Computed values

DFT (PBEsol) gives Hf2S [P63/mmc] a density of states within about 0.4 eV of the Fermi energy of 0.471 states/eV per atom.
optPBE-vdW gives Sb_Ag (6-fold site) in Ag₅Se₄ [I4/m] (1 out of 15) a density of states within about 0.4 eV of the Fermi energy of 0.410 states/eV per atom.
hybrid DFT (HSE06) predicts that Al₂ZnCu₄Sc [P4/mmm] has a density of states within about 0.4 eV of the Fermi energy of 0.287 states/eV per atom.
LAK predicts that YRu2Zn2C [P4/mmm] has a density of states within about 0.4 eV of the Fermi energy of 0.437 states/eV per atom.
SG4 gives Mo_W (next to 7 Ta and 7 W) in W₅Ta₇ [Cmmm] (1 out of 10) a density of states within about 0.4 eV of the Fermi energy of 0.826 states/eV per atom.
HISS predicts that Va_Pt× in ZnCu₆Pt [P4/mmm] (32-atom host supercell) has a density of states within about 0.4 eV of the Fermi energy of 0.227 states/eV per atom.
DFT (r2SCAN) gives Ge substituting for Si in Ta5B2Si [Fmmm] (1 in 4) a density of states within about 0.4 eV of the Fermi energy of 0.305 states/eV per atom.
DFT (r2SCAN) predicts that Nb_Hf (site 3 of 3) in TiHf₅N₆ [P6̄m2] (1 out of 20) has a density of states within about 0.4 eV of the Fermi energy of 0.255 states/eV per atom.
DFT (PBEsol) predicts that Va_Sn× in SnCu₂Au₂ [P4/mbm] (30-atom host supercell) has a density of states within about 0.4 eV of the Fermi energy of 0.292 states/eV per atom.
DFT (r2SCAN) gives Sb_As in Cu₃AsTe₄ [Pmn2₁] (1 out of 4) a density of states within about 0.4 eV of the Fermi energy of 0.397 states/eV per atom.
DFT (r2SCAN) predicts that La2Pt3Al4Sn [P-4m2] has a density of states within about 0.4 eV of the Fermi energy of 0.546 states/eV per atom.
DFT (r2SCAN) predicts that Ta_Zr in Zn₃Zr [Pm3̄m] (1 out of 8) has a density of states within about 0.4 eV of the Fermi energy of 0.574 states/eV per atom.
r²SCAN+D3(BJ) gives ordered OsOBr₁.₅Cl₀.₅ [C2] (remark: doubtful) a density of states within about 0.4 eV of the Fermi energy of 0.258 states/eV per atom.
DFT (PBEsol) gives Uᵢ× in L12 Al₃U (32-atom host supercell) a density of states within about 0.4 eV of the Fermi energy of 1.436 states/eV per atom, a total magnetic moment per cell of 0.009 μB and a largest single-site spin moment (m_max) of 1.998 μB.
hybrid DFT (HSE06) gives Ir₆Ti₂B [Fm3̄m] a density of states within about 0.4 eV of the Fermi energy of 0.280 states/eV per atom.
r²SCAN+rVV10 gives ZnCo₂Y₂ [P4/mbm] a density of states within about 0.4 eV of the Fermi energy of 0.890 states/eV per atom.
BEEF-vdW gives Va_Mo× (site 2 of 4) in Mo₃Nb₂ [P4/mmm] (40-atom host supercell) a density of states within about 0.4 eV of the Fermi energy of 0.703 states/eV per atom.
BEEF-vdW gives Ru_V× (site 1 of 2) in Ir₃Ru₃V₂ [Pm] (32-atom host supercell) a density of states within about 0.4 eV of the Fermi energy of 0.862 states/eV per atom.
vdW-DF-C09 predicts that Si_In in In₃Mg₄ [P6₃/m] (5.56% Si doping) has a density of states within about 0.4 eV of the Fermi energy of 0.407 states/eV per atom.
TM predicts that Sb_Sn in SnNi₃ [P6₃/mmc] (1 out of 6) has a density of states within about 0.4 eV of the Fermi energy of 0.821 states/eV per atom.
DFT (PBEsol) predicts that Zn_Ni (4-fold site) in Ni₅B₃ [Fmmm] (1 out of 20) has a density of states within about 0.4 eV of the Fermi energy of 0.493 states/eV per atom.
HISS predicts that Va_W× in Rh₅W [P6̄2m] (36-atom host supercell) has a density of states within about 0.4 eV of the Fermi energy of 0.759 states/eV per atom.
optB88-vdW gives Au substituting for Pt (next to 8 Al, 1 Cu, 4 Ni and 1 Pt) in Pt2Ni3CuAl6 [Cm] (1 in 6) a density of states within about 0.4 eV of the Fermi energy of 0.290 states/eV per atom.
DFT (LDA) predicts that TiWO₄ [I4₁md] has a density of states within about 0.4 eV of the Fermi energy of 0.521 states/eV per atom.